DFT results

At the one-shot HSE06 on r2SCAN+rVV10 orbitals and geometries level, a free-standing (110) film of 4 cation layers cut from rutile (P42/mnm) TiO2 (at -2% biaxial strain, bare) (remark: not checked against measurements; the k-mesh can miss a band edge) shows an ionization energy averaged over both surfaces of 8.58 eV.
At the r2SCAN+rVV10 level, a T-phase (P42/nmc) ZrO2 (101) film with 10 layers of metal ions and vacuum on both sides (indices in the a, b, c = 3.6, 3.6, 5.2 Å setting, adsorbate-free) (remark: not checked against measurements; the k-mesh can miss a band edge) shows an ionization energy averaged over both surfaces of 7.15 eV, an E_vac − E_CBM averaged over both faces of 2.94 eV and a calculated electronic band gap (counting any surface states) of 4.21 eV.
According to r2SCAN+rVV10, a free-standing Hf0.5Zr0.5O2 slab (parent phase: polar orthorhombic Pca21, orientation: (111), cation layers: 3) (polar axis [001], Hf planes alternating with Zr planes, adsorbed F⁻ (positive face) and F on O sites (negative face), each at a coverage of 1 per 45 Å²) (remark: not checked against measurements; the k-mesh can miss a band edge) has an ionization potential of the positively poled surface of 7.39 eV, an IP (P⁻ surface) of 7.01 eV, a P+ surface electron affinity of 3.09 eV, a χ (P⁻ surface) of 2.71 eV and a calculated electronic band gap (counting any surface states) of 4.29 eV.
At the HSE06 on r2SCAN+rVV10 geometries level, a free-standing (112) film of 8 cation layers cut from tetragonal (P42/nmc) HfO2 (indexed on a 3.6 × 3.6 × 5.2 Å cell, with 1 HF taken up on each face per 36 Å² cell) (remark: not checked against measurements; it may have no barrier to the lower form; sensitive to the arrangement of H; only metastable; the k-mesh can miss a band edge) shows an ionization energy averaged over both surfaces of 9.16 eV, an E_vac − E_CBM averaged over both faces of 3.17 eV and a calculated electronic band gap (counting any surface states) of 5.99 eV.
According to r2SCAN+rVV10, a free-standing (0001) film of 6 cation layers cut from layered hexagonal (P63/mmc) ZnO (indices in the a, b, c = 3.4, 3.4, 4.4 Å setting, adsorbate-free) (remark: the same calculation in HSE06 missed its lab check; the k-mesh can miss a band edge) has an E_vac − E_VBM(bulk) averaged over both surfaces of 5.69 eV.
According to one-shot HSE06 on r2SCAN+rVV10 orbitals and geometries, a free-standing HfO2 slab (parent phase: polar orthorhombic Pca21, orientation: (001), cation layers: 6) (polar axis c, 1×2 cell, with 2 × (OH⁻ added on the positive face and H⁺ added on the negative face), doped with 1 La for Hf and 1 interstitial H per 52 Å² cell, dopants in the middle layers) (remark: not checked against measurements; sensitive to the arrangement of H; the k-mesh can miss a band edge) has an ionization potential of the positively poled surface of 7.67 eV, an IP (P⁻ surface) of 7.75 eV, a P+ surface electron affinity of 2.14 eV, a χ (P⁻ surface) of 2.23 eV and a calculated electronic band gap (counting any surface states) of 5.52 eV.
According to one-shot HSE06 on r2SCAN+rVV10 orbitals and geometries, a free-standing fluorite (Fm-3m) CeO2(110) slab with 5 cation layers (pristine surface) (remark: not checked against measurements; the k-mesh can miss a band edge) has an ionization energy averaged over both surfaces of 5.60 eV.
According to r2SCAN+rVV10, a free-standing (-111) slab of monoclinic (P21/c) ZrO2 with 6 cation layers (bare, doped with 1 La for Zr and 1 interstitial H per 44 Å² cell, dopants in the middle layers) (remark: not checked against measurements; the k-mesh can miss a band edge) has an IP (surface with the higher vacuum level) of 6.83 eV, an IP (surface with the lower vacuum level) of 6.25 eV, an electron affinity of the surface with the higher vacuum level of 3.48 eV, an electron affinity of the surface with the lower vacuum level of 2.89 eV and a calculated electronic band gap (counting any surface states) of 3.35 eV.
At the HSE06 on r2SCAN+rVV10 geometries level, a (100) slab in vacuum with 5 cation layers cleaved from bulk rock-salt AlN (space group Fm-3m) (pristine surface) (remark: not checked against measurements; the k-mesh can miss a band edge) shows an ionization energy averaged over both surfaces of 5.39 eV, an E_vac − E_CBM averaged over both faces of 1.03 eV and a calculated electronic band gap (counting any surface states) of 4.36 eV.
According to r2SCAN+rVV10, a T-phase (P42/nmc) ZrO2 (101) film with 6 layers of metal ions and vacuum on both sides (indexed on a 3.6 × 3.6 × 5.2 Å cell, bare, doped with 1 Ge for Zr per 45 Å² cell, dopants in the second cation layer) (remark: not checked against measurements; the k-mesh can miss a band edge) has an ionization energy (IE) on the side nearer the dopant atoms of 6.92 eV, an ionization energy (IE) on the side opposite the dopants of 7.14 eV, an EA (surface nearest the dopants) of 2.67 eV, a far-side electron affinity of 2.89 eV and a calculated electronic band gap (counting any surface states) of 4.25 eV.
According to one-shot HSE06 on r2SCAN+rVV10 orbitals and geometries, a free-standing (0001) film of 8 cation layers cut from α (corundum, R-3c) Al2O3 (indexed on a 4.8 × 4.8 × 13.0 Å cell, with 1 × (O replaced by 2 F) on each face per 20 Å² cell) (remark: not checked against measurements; the k-mesh can miss a band edge) has an ionization energy averaged over both surfaces of 11.23 eV, an E_vac − E_CBM averaged over both faces of 3.46 eV and a calculated electronic band gap (counting any surface states) of 7.77 eV.
According to one-shot HSE06 on r2SCAN+rVV10 orbitals and geometries, a free-standing (110) film of 3 cation layers cut from zinc blende (F-43m) GaN (indexed on a 4.5 × 4.5 × 4.5 Å cell, bare) (remark: not checked against measurements; the k-mesh can miss a band edge) has an ionization energy averaged over both surfaces of 6.35 eV, an E_vac − E_CBM averaged over both faces of 3.97 eV and a calculated electronic band gap (counting any surface states) of 2.38 eV.